crystal, symmetry, functional, cell volume per atom [Å3/atom]
cobalt zinc telluride (CoZn3Te4), #111, HISS, 28